Crystal; Case; Theory; Remark; ²H quadrupole coupling constant C_Q [MHz]; Asymmetry parameter η of the electric field gradient tensor
amorphous Ga-Zn oxide (Ga:Zn = 1:1); "H atom (neighbours Zn at 1.65 Å (which has 3 O), Ga at 1.78 Å (4 O); nearest O at 2.52 and 2.53 Å) at an O vacancy holding one H (charge +1; as H on metal; the missing O was bonded to 1 Ga and 2 Zn; nearest metals Zn at 2.0 Å, Ga at 2.1 Å, Zn at 2.3 Å, Ga at 2.9 Å and Ga at 3.2 Å)"; HSE06 on r2SCAN geometries; "such values missed their lab check, which had only other elements; a learned potential made the glass"; 0.066; 0.33
amorphous In-Ga oxide (In:Ga = 1:5); "H atom (neighbours Ga at 1.71 Å (which has 3 O), Ga at 1.71 Å (3 O); nearest O at 2.81 and 2.81 Å) at an O vacancy holding two H (charge +2; as one H on metal and a hydroxyl; the missing O was bonded to 3 Ga; nearest metals Ga at 1.9 Å, Ga at 1.9 Å, Ga at 3.1 Å, Ga at 3.8 Å and Ga at 3.9 Å)"; r2SCAN meta-GGA; "such values missed their lab check, which had only other elements; a learned potential made the glass"; 0.072; 0.34
amorphous In-Ga-O with In:Ga = 2:1; "H atom (neighbours In at 1.74 Å (which has 5 O); nearest O at 2.53 and 2.55 Å) at interstitial H (charge -1; as H on metal; nearest metals In at 1.7 Å, In at 2.7 Å, In at 2.9 Å, In at 3.3 Å and In at 3.4 Å)"; LAK on r2SCAN geometries; "such values missed their lab check, which had only other elements; a learned potential made the glass; usually not the lowest form at this charge; includes a lasting rearrangement of the glass"; 0.064; 0.02
amorphous In-Zn-O with In:Zn = 1:2; "H atom (neighbours Zn at 1.63 Å (which has 3 O), Zn at 1.72 Å (3 O); nearest O at 2.74 and 2.86 Å) at an O vacancy holding one H (charge +1; as H on metal; the missing O was bonded to 1 In and 3 Zn; nearest metals Zn at 1.9 Å, Zn at 1.9 Å, In at 2.4 Å, Zn at 2.8 Å and In at 3.0 Å)"; r2SCAN meta-GGA; "such values missed their lab check, which had only other elements; a learned potential made the glass; includes a lasting rearrangement of the glass; the sign means little, as η is near 1"; -0.047; 0.93